First-principles data

the reaction Ni(tmeda)Cl2* → Ni(CH3N(CH2)CH2CH2N(CH3)CH3)Cl2* + H* on Al/Ni-terminated NiAl(110), tmeda: tetramethylethylenediamine by RPBE//rev-vdW-DF2 (remark: this method puts whole depositions too far uphill; may be bound too weakly, as this method favours another spin) → energy of reaction with all species adsorbed separately 0.24 eV
alpha-Al₂O₃ in No. 167, platinum at the aluminum position, total spin moment of 0 μB in the +1 charge state and 1 μB in the 0 charge state by r2SCAN (remark: such values missed their lab check) → lattice relaxation energy in charge state +1, starting from the relaxed structure of charge state 0 1.50 eV, S (q = +1, from the q = 0 geometry) 21, effective mode energy in charge state +1, one-dimensional +1/0 configuration coordinate 63 meV, lattice relaxation energy in charge state 0, starting from the relaxed structure of charge state +1 1.57 eV, S (q = 0, from the q = +1 geometry) 24, effective mode energy in charge state 0, one-dimensional +1/0 configuration coordinate 58 meV
α-cristobalite SiO₂(101) with 4.9 NH₂ per nm², etch step (*O)2SiF2 + HCl(g) → (*O)SiClF2 + *OH (HCl breaking the Si-O back bond; once the site has reacted with 1 HF), supercell cross-section 1.63 nm² by transition-state theory on HSE06-D3(BJ)//r²SCAN+rVV10 with a ωB97M-V cluster correction (remark: r2SCAN+rVV10 missed its lab check on barriers; a proton is already shared or passed in the adsorbed state; the surface is metastable, as it has a lower form) → log10(k/s⁻¹) for barrier crossing from the adsorbed state at 25 °C -14.8, log10(k/s⁻¹) for barrier crossing from the adsorbed state at 250 °C -3.1, log10(k/s⁻¹) for barrier crossing from the adsorbed state at 600 °C 3.1
conversion of surface-bound cyclo[C(CH₃)(SiI₂)CHCHCHCH] to surface-bound cyclo[C(CH₃)(SiI)CHCHCHCH] and one iodine adatom on the scandium/silicon-terminated (010) face of ScSi (cell edges c < a < b) by harmonic transition-state theory on optB88-vdW//rev-vdW-DF2 (remark: the same calculation in rev-vdW-DF2 missed its lab check on barriers; a pose with a barely broken bond is lower; further bonds break past the saddle) → log10 k_f(200 °C) in s⁻¹ 10.8, log10 k_f(300 °C) in s⁻¹ 11.1, log10 k_f(400 °C) in s⁻¹ 11.3
HfZrO4 in Pc, F on O's site next to La on Hf's site, an ordered alloy, in its lowest form at each charge by HSE06 (remark: the supercell may bias an open shell's anisotropy; not checked against measurements) → formation energy shift per percent of tensile biaxial (001) strain, q = -1, at E_F = E_V -269 meV/%, slope of defect formation energy vs. tensile strain, uniaxial stress along [100], charge -1, Fermi level at the valence band edge -42 meV/%
amorphous indium zinc oxide with an atomic In:Zn ratio of 2:1, O atom (bonded to 2 In and 2 Zn; 2.92 Å from the defect) at an O vacancy (charge +2; the missing O was bonded to 4 In; nearest metals In at 2.4 Å, In at 2.4 Å, In at 2.7 Å, In at 2.9 Å and Zn at 3.6 Å) by HSE06 on r²SCAN geometries (remark: such values missed their lab check; a learned potential made the glass) → ¹⁷O NMR quadrupolar coupling parameter C_Q 4.32 MHz
gas-phase dissociative ionization e⁻ + YCl2(SMe) → YCl2 + SMe⁺ (rearranged) + 2 e⁻ by B2GP-PLYP-D3(BJ)//ωB97X-D3(BJ) (remark: not checked against measurements) → thermochemical threshold at 0 K 11.63 eV
4H-SiC, vacancy on the silicon sublattice paired with titanium at the silicon position, lowest-energy configuration for each charge state by r2SCAN (remark: not checked against measurements) → ε(2−/3−) − E_v 2.35 eV, ∂(ε(-2/-3) − E_VBM)/∂P 2 meV/GPa, pressure coefficient of the energy separation from the (-2/-3) level up to the CBM 0 meV/GPa
heavily phosphorus-doped SnO₂ (P42/mnm) with 2.08% tin-site substitution (5.7×10²⁰ cm⁻³), periodically repeated neutral dopants, lattice constants fixed at the undoped r2SCAN values, no SOC by TASK on r²SCAN geometries (remark: the same calculation in HSE06 missed its lab check) → computed carrier-induced bandgap shift at matched electron density (undoped host, uniform neutralising background) -0.010 eV, increase in the optical gap ΔE_g,opt (undoped host, equal electron density in jellium) 0.949 eV, optical effective mass m*_opt of the dopant-free host with as many extra electrons and a uniform neutralizing background 0.357 m0, bare plasma frequency ω_p of the dopant-free host with equally many electrons in jellium 1.49 eV
Ta diffusion along the coincidence interface of Ru(0001) with Ta-terminated WC-type TaN(0001), 16:13 surface unit cells, twist angle 13.9°, in-plane strain in TaN of 2.2% and 2.2% by r2SCAN (remark: this method missed its lab check; an idealized interface; metastable, as the host can rebuild around the defect) → total activation energy for diffusion along [21̄1̄0] 3.89 eV, total activation energy for diffusion along [011̄0] 3.89 eV, change in diffusion activation energy from bulk to boundary (direction of lowest activation energy) -1.20 eV, activation energy of the triple product sδD_gb minus that of bulk diffusion (easiest direction) -1.41 eV
amorphous indium zinc oxide with an atomic In:Zn ratio of 1:1, H atom (of a hydroxyl; nearest O at 0.974 and 2.14 Å; its O has Zn at 2.04 Å (which has 4 O), Zn at 2.12 Å (4 O), In at 2.36 Å (5 O)) at interstitial H (charge -1; as a hydroxyl; nearest metals Zn at 2.3 Å, Zn at 2.5 Å, In at 2.8 Å, Zn at 3.3 Å and In at 3.3 Å) by HSE06 on r²SCAN geometries (remark: such values missed their lab check, which had only other elements; a learned potential made the glass; it may ionize in a larger cell; metals trap two of the electrons, and in HSE06 such forms are almost never as stable as charge +1) → electric quadrupole coupling constant C_Q of the ²H nucleus 0.281 MHz, EFG asymmetry parameter η 0.05
non-crystalline In–Ga–Zn oxide with [In]:[Ga]:[Zn] = 2:3:1, O atom (bonded to 1 In and 2 Ga; to 2 In and 2 Ga without the defect; 2.54 Å from the defect) at an O vacancy with one H 2.9 Å away (charge -1; as H on metal; the missing O was bonded to 1 In and 2 Ga; the metals nearest to the vacant site are Ga at 1.4 Å, Ga at 1.6 Å, In at 2.2 Å, Ga at 2.8 Å and Ga at 3.5 Å) by LAK on r²SCAN geometries (remark: such values missed their lab check; a learned potential made the glass; metals trap two of the electrons, and in HSE06 such forms are almost never as stable as charge +1) → ¹⁷O NMR quadrupolar coupling parameter C_Q 5.04 MHz
alpha-Ge, substitutional copper, at the measured lattice, charge -2, spin 1/2, about Cs symmetry, nucleus: Ge with 4 Ge at 2.44 to 2.46 Å, 6.0 Å from the atom with the most spin by r²SCAN on HSE06 geometries (remark: probably depends on the cell's size; sensitive to the k-mesh; the isotropic part lacks core polarization) → isotropic hyperfine coupling A_iso of the ⁷³Ge nucleus -6.10 MHz, uniaxial part (A∥ − A_iso)/2 of the Ge-73 hyperfine tensor -1.13 MHz
complex of MoH₂(O)₂ with SiH₃I formed when MoH(O)₂I and SiH₄ exchange ligands in the gas phase, singlet state by ωB97X-D3(BJ) → entropy minus the summed entropies of the isolated reactants, all at 1 bar and 298 K -136.5 J/(mol K), Hirshfeld charge of the first reactant fragment -0.05 e
monoclinic ZrO₂ in No. 14, vacancy on the oxygen sublattice paired with gallium at the zirconium position, charge -2, spin 1/2, on the O site with 3 Zr at a mean 2.09 Å, about C1 symmetry, nucleus: Zr with 7 O at 2.04 to 2.27 Å, 3.46 Å from the atom with the most spin by DD-PBE0 on HSE06 geometries (remark: hardly checked against measurements for such a metal; the orbital term is left out, and may be large; the isotropic part lacks core polarization) → ⁹¹Zr anisotropic hyperfine coupling constant b (A∥ = a + 2b) 0.74 MHz
Al-terminated θ-CuAl₂(001) precovered with 2.2 dmap per nm², with Al(CH₃)₂ adsorbed, 1.83 nm² cell, dmap: 1-dimethylamino-2-propoxide by RPBE//rev-vdW-DF2 (remark: the same calculation in rev-vdW-DF2 missed its lab check on clean surfaces; the surface itself rearranges; the clean surface's cell may differ in width) → adsorption energy penalty vs. the clean surface (positive = weaker binding) 0.72 eV
adsorbate-free β-Ga₂O₃(010) surface, band of the antisymmetric Si-C stretch of CH3 bonded to Si (mixed with the rock of CH3 bonded to Si; one mode per cell) at the reacting site after the step SiMe3(NMe2) → SiMe3* + NMe2*, supercell cross-section 1.4 nm² by PBEsol (remark: not checked against measurements; the product may have lower forms; rough, from few k-points) → IR intensity per cell summed over both in-plane directions 1.5 km/mol
reaction Rh(acac)(cod)* → Rh(cod)* + acac* on Rh(111) precovered with 15.9 Zn per nm², 1.57 nm² cell, acac: acetylacetonate, cod: 1,5-cyclooctadiene by r²SCAN+rVV10//rev-vdW-DF2 (remark: the same calculation in rev-vdW-DF2 missed its lab check on clean surfaces' barriers; the slab's lower magnetic state isn't used; it binds differently on the clean surface; the clean surface's value is doubtful) → ΔE_a,app (covered − clean), with gas-phase reference states 1.96 eV
Si₂Cl₆* → SiCl₂SiCl₃* + Cl* step on Si-terminated CoSi₂(111) at a CH₂CHCH₂ precoverage of 5.4 nm⁻², cell cross-section 1.12 nm^2 by optB88-vdW//rev-vdW-DF2 (remark: the same calculation in rev-vdW-DF2 missed its lab check on clean surfaces' barriers; the barrier may be too high, as the path starts above the reactants' lowest state; the surface itself rearranges; the layer rearranges into a higher form than its reference, and a lower one may exist; the barrier may be too low, as DFT didn't follow the whole path) → E_TS − E(gas-phase reactant) 0.41 eV
crystalline BP (F-43m) containing 6.25 C_P impurities per hundred P sites (2.7×10²¹ cm⁻³), periodically repeated neutral dopants, lattice constants fixed at the undoped r2SCAN values, no SOC by r2SCAN (remark: not checked against measurements) → change in VBM energy due to doping, with the host atom cores as reference 0.190 eV, Bloch character retained by the valence band edge 98 %, C contribution to the valence band maximum 4.2 %, ΔE_CBM (doped minus undoped, host cores aligned) 0.198 eV, CBM spectral weight 99 %, carbon character of the conduction band edge 0.7 %
anatase TiO₂, magnesium at the titanium position, total spin moment of 1 μB in the +1 charge state and 0 μB in the 0 charge state by HSE06 (remark: the same atoms are lower as another defect; such barriers missed their lab check, and real ones can be far lower) → classical thermal barrier for electron capture from the 1D configuration-coordinate model, starting charge state +1 0.30 eV
the reaction SiH3CH3* → CH3* + SiH3* on Ni-terminated δ-Ni2Si(100) (axes b < a < c) precovered with 13.4 Si per nm², 1.05 nm² cell by harmonic transition-state theory on optB88-vdW//rev-vdW-DF2 (remark: the same calculation in rev-vdW-DF2 missed its lab check on clean surfaces' barriers; the surface itself rearranges) → log10 k_f(200 °C) in s⁻¹ -6.0, log10 k_f(300 °C) in s⁻¹ -3.0, log10 k_f(400 °C) in s⁻¹ -0.8, log10 of the reverse rate coefficient in s⁻¹ per surface site at 300 °C, for unit coverages of the reacting species -12.4, log10 of the reactive sticking coefficient at 300 °C -14.0
Ge (Fd-3m) with Zn on 1.56% of the Ge sites (6.8×10²⁰ cm⁻³), periodic array of neutral dopants, at the undoped r2SCAN lattice, no spin-orbit coupling, conduction band edge taken at L by LAK on r²SCAN geometries (remark: the same calculation in HSE06 missed its lab check) → optical effective mass of holes m*_opt 0.334 m0, Drude plasma frequency 2.38 eV
bare Ir(111), ordered monolayer of the phosphonic acid C12H27O3P (R-PO(OH)2 → RPO3H* + ½ H2, R = dodecyl) by BEEF-vdW on rev-vdW-DF2 geometries (remark: not checked against measurements; a thicker slab probably binds a little more strongly; a small difference, which magnifies errors) → differential reaction energy per molecule from 4.49 to 5.24 molecules/nm² (negative = favorable) -2.0 eV